Simulation summary

hexagonal intermetallic PrNiZn in P-62m, hexagonal, (11-21) surface, spin-restricted
functional: r2SCAN meta-GGA
specific surface energy: 1.11 J/m^2

hexagonal lanthanum gallium silicide La6GaSi2 in P-62m, hexagonal, (11-21) surface
functional: r2SCAN+rVV10
specific surface energy: 1.01 J/m^2

tetragonal rubidium mercury palladium fluoride Rb16Hg7PdF32 in P4/mmm, tetragonal, (001) surface
functional: r2SCAN meta-GGA
specific surface energy: 0.22 J/m^2

Hg8Zn3FeTe12 in P1, (10-1) surface
functional: r2SCAN+rVV10
specific surface energy: 0.40 J/m^2

Zr2Ga3 in Fdd2, (110) surface
functional: r2SCAN+rVV10
specific surface energy: 2.00 J/m^2

triclinic mercury indium technetium selenide Hg7In32TcSe24 in P1, triclinic, (010) surface
functional: r2SCAN+rVV10
specific surface energy: 0.42 J/m^2

tetragonal intermetallic SrPd2Ga2 in P4/nmm, tetragonal, (102) surface
functional: r2SCAN meta-GGA
specific surface energy: 1.00 J/m^2

hexagonal sodium strontium phosphide NaSrP in P-62m, hexagonal, (11-20) surface
functional: r2SCAN meta-GGA
remark: may be polar
specific surface energy: 0.77 J/m^2

triclinic Ag8Zn3CoSc4F28 in P-1, triclinic, (011) surface
functional: r2SCAN meta-GGA
specific surface energy: 0.47 J/m^2

Cd2Ti3O8 in C2/m, (31-1) surface
functional: r2SCAN meta-GGA
specific surface energy: 0.73 J/m^2

hexagonal intermetallic Hf5AgSn3 in P6_3/mcm, hexagonal, (0001) surface
functional: r2SCAN+rVV10
remark: perhaps lowered by a distortion
specific surface energy: 1.83 J/m^2

monoclinic palladium tin selenide PdSnSe3 in C2/m, monoclinic, (10-1) surface
functional: r2SCAN+rVV10
specific surface energy: 0.20 J/m^2

bcc tantalum metal, (110) surface
functional: r2SCAN+rVV10
specific surface energy: 2.87 J/m^2
lab value: Ta (bcc, Im-3m): mean surface energy 2.8 J/m²

Sr12Ga14O33 in I-4, (110) surface
functional: r2SCAN meta-GGA
remark: may be polar
specific surface energy: 0.99 J/m^2

tetragonal lanthanum niobium germanide LaNb2Ge2 in I4/mmm, tetragonal, (105) surface
functional: r2SCAN meta-GGA
specific surface energy: 1.64 J/m^2

RbGdPdO3 in C2/m, (001) surface
functional: r2SCAN meta-GGA
specific surface energy: 0.40 J/m^2

orthorhombic Zn2GaO2N in Cmc2_1, orthorhombic, (130) surface
functional: r2SCAN meta-GGA
specific surface energy: 1.37 J/m^2

tetragonal barium vanadium oxide Ba2V2O5 in P4/mmm, tetragonal, (001) surface
functional: r2SCAN meta-GGA
specific surface energy: 0.77 J/m^2

Ca4SiN4 in P21/c, (110) surface
functional: r2SCAN meta-GGA
specific surface energy: 1.18 J/m^2

rhombohedral titanium gallium carbide Ti6GaC in R-3, rhombohedral, (01-12) surface
functional: r2SCAN meta-GGA
specific surface energy: 2.04 J/m^2

hexagonal NaGeAs in P6_3mc, hexagonal, (0001) surface
functional: r2SCAN meta-GGA
remark: may be polar
specific surface energy: 0.84 J/m^2

cubic intermetallic TaNb in Pm-3m, cubic, (110) surface
functional: r2SCAN meta-GGA
specific surface energy: 2.37 J/m^2

monoclinic calcium tantalum niobium oxide Ca8Ta11NbO38 in P2, monoclinic, (011) surface
functional: r2SCAN meta-GGA
specific surface energy: 1.02 J/m^2

MgBeSe2 in I-42d, (103) surface
functional: r2SCAN meta-GGA
specific surface energy: 0.66 J/m^2